Compound & Space group & System & Method & Volume [Å³ per atom] \\
\hline
In2Ta3 & R-3m & at 2 GPa & GGA-PBEsol & 18.5 \\